Simulation summary

harmonic transition-state theory on r²SCAN+rVV10//rev-vdW-DF2 predicts that loss of the CH3C(O)CHC(CH2)O ligand from adsorbed Ir(CH3C(O)CHC(CH2)O)(CO)2, giving Ir(CO)2* + CH3C(O)CHC(CH2)O*, on Ir(100) (remark: the same calculation in rev-vdW-DF2 missed its lab check on barriers; no saddle was found on the path) has a log10 of the forward rate constant in s⁻¹ (200 °C) of 7.7, a log10 of the forward rate constant in s⁻¹ (300 °C) of 8.8, a log10 of the forward rate constant in s⁻¹ (400 °C) of 9.6 and a log10 of the backward rate constant in s⁻¹ (300 °C, per site at unit coverages) of 6.5. harmonic transition-state theory on r²SCAN+rVV10//rev-vdW-DF2 gives the reaction Al(N(CH3)2)* → Al* + N(CH3)2* on Al-terminated D023-ZrAl3(110) (remark: the same calculation in rev-vdW-DF2 missed its lab check on barriers; the barrier may be too low, as DFT didn't follow the whole path) a log10 of the forward rate constant in s⁻¹ (200 °C) of 6.2, a log10 of the forward rate constant in s⁻¹ (300 °C) of 7.6, a log10 of the forward rate constant in s⁻¹ (400 °C) of 8.6 and a log10 of the backward rate constant in s⁻¹ (300 °C, per site at unit coverages) of 2.1. harmonic transition-state theory on r²SCAN+rVV10//rev-vdW-DF2 predicts that the elementary step HCOOH* → CHOH* + O* on C2H5-covered Ru(10-15) with 5.9 preadsorbed C2H5 per nm² (periodic surface cell of 1.35 square nanometres) (remark: the same calculation in rev-vdW-DF2 missed its lab check on clean surfaces' barriers; the layer rearranges into a higher form than its reference, and a lower one may exist; the layer has a lower arrangement that the search missed; the search may have missed a lower arrangement of the layer) has a log10 of the forward rate constant in s⁻¹ (200 °C) of 1.8, a log10 of the forward rate constant in s⁻¹ (300 °C) of 3.7 and a log10 of the forward rate constant in s⁻¹ (400 °C) of 5.0. harmonic transition-state theory on r²SCAN+rVV10//rev-vdW-DF2 gives the reaction Al(N(CH3)2)I2* → Al(N(CH3)2)I* + I* on Al/Cu-terminated η2-CuAl(001) (axes b < c < a) (remark: the same calculation in rev-vdW-DF2 missed its lab check on barriers) a log10 of the forward rate constant in s⁻¹ (200 °C) of 8.7, a log10 of the forward rate constant in s⁻¹ (300 °C) of 9.4, a log10 of the forward rate constant in s⁻¹ (400 °C) of 9.8, a log10 of the backward rate constant in s⁻¹ (300 °C, per site at unit coverages) of 8.4 and a log10 of the reaction probability per collision from the gas (300 °C) of 0.0. harmonic transition-state theory on RPBE//rev-vdW-DF2 gives CH2CH2NCH2(ads) → CH2CHNCH2(ads) + H(ads) on Al-terminated Ni2Al3(10-11) a log10 of the forward rate constant in s⁻¹ (200 °C) of 10.1, a log10 of the forward rate constant in s⁻¹ (300 °C) of 10.6, a log10 of the forward rate constant in s⁻¹ (400 °C) of 10.9 and a log10 of the backward rate constant in s⁻¹ (300 °C, per site at unit coverages) of 5.9. harmonic transition-state theory on RPBE//rev-vdW-DF2 gives the reaction RhCp(CO)2* + O* → Rh(cyclo[CCHCHCHCH])(CO)2* + OH* on Rh(211) precovered with 7.9 O per nm² (1.78 nm² cell) (remark: the layer rearranges into a higher form than its reference, and a lower one may exist; an adsorbate's ring lies on the surface, and has nearly left its metal; the barrier may be too high, as the path starts above the reactants' lowest state; may be too fast, as any rise to the separated fragments isn't counted) a log10 of the forward rate constant in s⁻¹ (200 °C, per site at unit coverages) of -5.5, a log10 of the forward rate constant in s⁻¹ (300 °C, per site at unit coverages) of -2.2 and a log10 of the forward rate constant in s⁻¹ (400 °C, per site at unit coverages) of 0.1. harmonic transition-state theory on rev-vdW-DF2 gives H abstraction from N2H4* forming NH2NH* and H* on Mo(110) functionalized with 2.3 acac per nm² (1.75 nm² cell, acac: acetylacetonate) (remark: this method missed its lab check on clean surfaces' barriers; the layer has a lower arrangement that the search missed) a log10 of the forward rate constant in s⁻¹ (200 °C) of 4.8, a log10 of the forward rate constant in s⁻¹ (300 °C) of 6.3, a log10 of the forward rate constant in s⁻¹ (400 °C) of 7.4 and a log10 of the backward rate constant in s⁻¹ (300 °C, per site at unit coverages) of -2.0. harmonic transition-state theory on optB88-vdW//rev-vdW-DF2 gives CH2CHO(ads) → CH2CO(ads) + H(ads) on the Pt(111) surface (remark: the same calculation in rev-vdW-DF2 missed its lab check on barriers) a log10 of the forward rate constant in s⁻¹ (200 °C) of 10.2, a log10 of the forward rate constant in s⁻¹ (300 °C) of 10.7, a log10 of the forward rate constant in s⁻¹ (400 °C) of 11.1 and a log10 of the backward rate constant in s⁻¹ (300 °C, per site at unit coverages) of 4.5. harmonic transition-state theory on r²SCAN+rVV10//rev-vdW-DF2 gives the elementary step SiH2I2* → SiH2I* + I* on the Si termination of Mo3Si(110) at 7.4 nm⁻² Br precoverage (periodic surface cell of 1.35 square nanometres) (remark: the same calculation in rev-vdW-DF2 missed its lab check on clean surfaces' barriers; the layer rearranges into a higher form than its reference, and a lower one may exist) a log10 of the forward rate constant in s⁻¹ (200 °C) of -7.0, a log10 of the forward rate constant in s⁻¹ (300 °C) of -3.6, a log10 of the forward rate constant in s⁻¹ (400 °C) of -1.3 and a log10 of the backward rate constant in s⁻¹ (300 °C, per site at unit coverages) of 5.6. harmonic transition-state theory on rev-vdW-DF2 predicts that the reaction NiCp(NO)* → Ni(Cp)* + NO* on Al/Ni-terminated NiAl(110) precovered with 2.1 CH3CH(CH2)CH3 per nm² (periodic surface cell of 0.94 square nanometres) (remark: this method missed its lab check on clean surfaces' barriers; may be too fast, as any rise to the separated fragments isn't counted) has a log10 of the forward rate constant in s⁻¹ (200 °C) of 4.8, a log10 of the forward rate constant in s⁻¹ (300 °C) of 6.3, a log10 of the forward rate constant in s⁻¹ (400 °C) of 7.3 and a log10 of the reaction probability per collision from the gas (300 °C, if the layer doesn't block it) of 0.0. harmonic transition-state theory on r²SCAN+rVV10//rev-vdW-DF2 gives the transfer of one fluorine atom from RhF6* to the surface, leaving RhF5*, on RhAl(110) (Al/Rh-terminated, 4.0 preadsorbed C2H5/nm²) (periodic surface cell of 1.01 square nanometres) (remark: the same calculation in rev-vdW-DF2 missed its lab check on clean surfaces' barriers; the layer rearranges into a higher form than its reference, and a lower one may exist; an adsorbed state may be short-lived; it may split as it lands; may be too fast, as any rise to the separated fragments isn't counted) a log10 of the forward rate constant in s⁻¹ (200 °C) of 13.0, a log10 of the forward rate constant in s⁻¹ (300 °C) of 13.1 and a log10 of the forward rate constant in s⁻¹ (400 °C) of 13.1. harmonic transition-state theory on RPBE//rev-vdW-DF2 predicts that the reaction Ti(N(CH3)2)3(Cp)* → Ti(N(CH3)2)3* + (Cp)* on Si-terminated C54-TiSi2(111) precovered with 17.6 Ti per nm² (periodic surface cell of 1.82 square nanometres) (remark: the program warned about an electronic state; an adsorbed state may be short-lived; may be too fast, as any rise to the separated fragments isn't counted) has a log10 of the forward rate constant in s⁻¹ (200 °C) of 12.8, a log10 of the forward rate constant in s⁻¹ (300 °C) of 12.9 and a log10 of the forward rate constant in s⁻¹ (400 °C) of 12.9.